Computed values

[HISS] MnFe3Sn2F12 (C2, No. 5) (remark: doubtful: the cells may differ in a second way, such as a distortion that only some of them made, so their differences needn't come from the stated change): theoretical energy band gap = 4.6 eV